{"formula": "Ti at the coincidence interface of Cu(111) with Ti(0001)", "case": "one solute atom per 0.66 nm², matched at 4:3 surface cells, rotated by 30°, Ti strained by -0.6% and -0.6%", "xc": "RPBE", "remark": "not checked against measurements; an idealized interface, with no sites tried inside the Ti", "segregation energy from a substitutional site in bulk Cu (negative if bound) (most stable site) [eV]": -0.09}
{"formula": "In solute at the Σ3 (111)[1-10] STGB in fcc Cu", "case": "one solute per 0.66 nm² of boundary area", "xc": "r²SCAN", "remark": "this method missed its lab check", "segregation energy from a substitutional site in bulk Cu (negative if bound) (most stable site) [eV]": 0.01}
{"formula": "interfacial Mn in the coincidence cell of Cu(111) on Ta-terminated trigonal Ta2N(0001)", "case": "interfacial solute density of one atom per 0.72 nm², 13:9 surface cells in coincidence at 13.9°, Ta2N side strained by -1.2% and -1.2%", "xc": "r²SCAN", "remark": "not checked against measurements; an idealized interface, with no sites tried inside the Ta2N", "segregation energy from a substitutional site in bulk Cu (negative if bound) (most stable site) [eV]": -0.09}
{"formula": "sulfur at the coincidence-site-lattice interface between copper (111) and tantalum-terminated rock-salt TaN(111)", "case": "substitution at the most open Cu site, coverage one solute per 0.72 nm², 13 and 9 surface cells matched, relative rotation 13.9°, TaN strained -2.3% and -2.3%", "xc": "r²SCAN", "remark": "not checked against measurements; an idealized interface, with no sites tried inside the TaN; the partner has distorted", "segregation energy from a substitutional site in bulk Cu (negative if bound) [eV]": -0.49}
{"formula": "interfacial Bi in the Cu(111)/Al2O3(0001) coincidence interface (alpha polymorph of Al2O3, O-terminated)", "case": "on the most strongly compressed Cu site, 0.72 nm²/solute, 13:4 matched surface cells, rotated 13.9°, Al2O3 strained by -4.2%/-4.2%", "xc": "r²SCAN", "remark": "not checked against measurements; an idealized interface, with no sites tried inside the Al2O3; the host has moments that may be an artifact; the solute relaxes over 1 Å off that site", "segregation energy from a substitutional site in bulk Cu (negative if bound) [eV]": -1.69}
{"formula": "interfacial Ag in the Cu(111)/bcc-Ta(110) coincidence-lattice supercell", "case": "Cu-site substitution 1.1 Å from the interfacial plane, one impurity atom per 0.78 nm², supercell of 14:10 surface unit cells, 10.2° in-plane rotation, 3.1% and -2.7% strain applied to Ta", "xc": "r²SCAN", "remark": "not checked against measurements; an idealized interface, with no sites tried inside the Ta", "segregation energy from a substitutional site in bulk Cu (negative if bound) [eV]": -0.10}
{"formula": "atomic sulfur at the coherent boundary between (111)-oriented Cu and two-layer h-BN", "case": "interfacial solute density of one atom per 0.66 nm², 1:1 surface cells in coincidence at 0°, BN side strained by 0.7% and 0.7%", "xc": "RPBE+D4", "remark": "not checked against measurements; an idealized interface, with no sites tried inside the BN", "segregation energy from a substitutional site in bulk Cu (negative if bound) (most stable site) [eV]": -1.46}